| crystal | space group | theory | result |
|---|---|---|---|
| CuAuBi | P3̄m1 | r²SCAN+rVV10 | unscreened Drude plasma energy 6.31 eV; minimum unscreened ħω_p over polarizations 5.73 eV; lowest plasmon excitation energy 10.50 eV; plasmonic quality factor −ε_1/ε_2 at 633 nm 0.92; solar absorptance of an opaque sample 27 %; T_vis of a 10 nm film 21 % |
| Mg₂Ni₆B | Fm3̄m | DFT (r2SCAN) | unscreened Drude plasma energy 3.01 eV; lowest plasmon excitation energy 16.32 eV; plasmonic quality factor −ε_1/ε_2 at 633 nm 0.39; solar absorptance of an opaque sample 37 %; T_vis of a 10 nm film 29 %; interband ε_2 averaged over 800–2500 nm 55 |
| Rh5GaSn2 | Pbam | DFT (r2SCAN) | unscreened Drude plasma energy 2.28 eV; minimum unscreened ħω_p over polarizations 1.99 eV; lowest plasmon excitation energy 19.90 eV; plasmonic quality factor −ε_1/ε_2 at 633 nm 0.19; solar absorptance of an opaque sample 41 %; T_vis of a 10 nm film 21 % |
| Sr₂Pt₃Ga₅ | Ibam | DFT (r2SCAN) | unscreened Drude plasma energy 3.26 eV; minimum unscreened ħω_p over polarizations 2.59 eV; lowest plasmon excitation energy 13.14 eV; plasmonic quality factor −ε_1/ε_2 at 633 nm 0.44; solar absorptance of an opaque sample 39 %; T_vis of a 10 nm film 34 % |
| CaAg₃ | Pmmn | DFT (r2SCAN) | unscreened Drude plasma energy 5.98 eV; minimum unscreened ħω_p over polarizations 5.45 eV; lowest plasmon excitation energy 3.59 eV; width of the transparent region above the plasmon frequency 0.00 eV; plasmonic quality factor −ε_1/ε_2 at 633 nm 2.6; solar absorptance of an opaque sample 19 % |
| Ca₂Cu₂Sn | C2/c | DFT (r2SCAN) | unscreened Drude plasma energy 2.37 eV; minimum unscreened ħω_p over polarizations 1.78 eV; lowest plasmon excitation energy 11.77 eV; plasmonic quality factor −ε_1/ε_2 at 633 nm 0.37; solar absorptance of an opaque sample 40 %; T_vis of a 10 nm film 30 % |
| Ca3Ni6RuB2 | R-3m | DFT (r2SCAN) | unscreened Drude plasma energy 2.96 eV; minimum unscreened ħω_p over polarizations 2.58 eV; lowest plasmon excitation energy 9.61 eV; plasmonic quality factor −ε_1/ε_2 at 633 nm 0.43; solar absorptance of an opaque sample 40 %; T_vis of a 10 nm film 31 % |
| LaPd₄In₃ | R3̄m | DFT (r2SCAN) | unscreened Drude plasma energy 5.39 eV; minimum unscreened ħω_p over polarizations 3.92 eV; lowest plasmon excitation energy 11.55 eV; plasmonic quality factor −ε_1/ε_2 at 633 nm 1.2; solar absorptance of an opaque sample 32 %; T_vis of a 10 nm film 49 % |
| Pt₇Cu | Fm3̄m | DFT (r2SCAN) | unscreened Drude plasma energy 7.37 eV; plasmonic quality factor −ε_1/ε_2 at 633 nm 1.1; solar absorptance of an opaque sample 20 %; T_vis of a 10 nm film 19 %; interband ε_2 averaged over 800–2500 nm 49 |
| Zr5S4 | I4/m | DFT (r2SCAN) | unscreened Drude plasma energy 2.39 eV; minimum unscreened ħω_p over polarizations 2.32 eV; lowest plasmon excitation energy 19.66 eV; plasmonic quality factor −ε_1/ε_2 at 633 nm 0.10; solar absorptance of an opaque sample 48 %; T_vis of a 10 nm film 35 % |
| Sr₂PdSi | Amm2 | DFT (r2SCAN) | unscreened Drude plasma energy 2.97 eV; minimum unscreened ħω_p over polarizations 1.44 eV; lowest plasmon excitation energy 7.05 eV; plasmonic quality factor −ε_1/ε_2 at 633 nm 0.06; solar absorptance of an opaque sample 53 %; T_vis of a 10 nm film 45 % |
| ordered Mg₀.₇Zn₀.₃ | C2/m | DFT (r2SCAN) | unscreened Drude plasma energy 6.94 eV; minimum unscreened ħω_p over polarizations 6.57 eV; lowest plasmon excitation energy 11.40 eV; plasmonic quality factor −ε_1/ε_2 at 633 nm 1.8; solar absorptance of an opaque sample 14 %; T_vis of a 10 nm film 18 % |
| Y₃Pt₂Au | P4/mmm | DFT (r2SCAN) | unscreened Drude plasma energy 5.85 eV; minimum unscreened ħω_p over polarizations 4.98 eV; lowest plasmon excitation energy 12.03 eV; plasmonic quality factor −ε_1/ε_2 at 633 nm 0.54; solar absorptance of an opaque sample 38 %; T_vis of a 10 nm film 52 % |
| ScRhPdGa | I4̄m2 | DFT (r2SCAN) | unscreened Drude plasma energy 4.96 eV; minimum unscreened ħω_p over polarizations 2.63 eV; lowest plasmon excitation energy 13.67 eV; solar absorptance of an opaque sample 43 %; T_vis of a 10 nm film 29 %; hyperbolic bandwidth 0.00 eV |
| ZrCoRu2B | P4/mmm | DFT (r2SCAN) | unscreened Drude plasma energy 3.26 eV; minimum unscreened ħω_p over polarizations 3.20 eV; lowest plasmon excitation energy 14.49 eV; solar absorptance of an opaque sample 49 %; T_vis of a 10 nm film 19 %; hyperbolic bandwidth 0.00 eV |
| Sr₂Au₇Sb | P4̄m2 | DFT (r2SCAN) | unscreened Drude plasma energy 4.33 eV; minimum unscreened ħω_p over polarizations 3.10 eV; plasmonic quality factor −ε_1/ε_2 at 633 nm 0.52; solar absorptance of an opaque sample 38 %; T_vis of a 10 nm film 37 %; hyperbolic bandwidth 0.00 eV |